Computed values

RPBE//rev-vdW-DF2 gives CH3OH adsorbed on Mo(110) with a precoverage of 1.8 CH2CHCHCH2 nm⁻² (1.12 nm² of surface per periodic cell) (remark: the same calculation in rev-vdW-DF2 missed its lab check on clean surfaces; the layer has a lower arrangement that the search missed) an adsorption energy E_ads (negative = bound) of -0.05 eV and an adsorption energy relative to that on the clean surface (positive = destabilized) of 0.23 eV.

rev-vdW-DF2 gives CH3CH(CH3)OH adsorbed on Ru(0001) precovered with 3.1 Me-amd per nm² (1.59 nm² cell, Me-amd: N,N'-dimethylacetamidinate) (remark: this method missed its lab check on clean surfaces) an adsorption energy E_ads (negative = bound) of -0.39 eV.

RPBE//rev-vdW-DF2 predicts that N2H4 adsorbed on Ir(111) with an Cl precoverage of 7.8 nm⁻² (1.03 nm² of surface per periodic cell) (remark: the same calculation in rev-vdW-DF2 missed its lab check on clean surfaces; the layer rearranges into a higher form than its reference, and a lower one may exist; the search may have missed a lower arrangement of the layer) has an adsorption energy E_ads (negative = bound) of -0.95 eV and an adsorption energy relative to that on the clean surface (positive = destabilized) of -0.21 eV.

r2SCAN+rVV10 gives Zr(NMe2)4 adsorbed on GaN(0001), with NH2 on three in four of the top Ga atoms and NH3 on the rest (molecularly adsorbed at 0.95 per nm²) (remark: not checked against measurements; the slab has an unscreened polarization field) an adsorption energy (negative if bound) of -0.83 eV.